compound & space group & method & density of states within about 0.2 eV of the Fermi level [states/eV per atom] \\
\hline
Ti$_2$SeS & Imm2, no. 44 & r2SCAN meta-GGA & 0.163 \\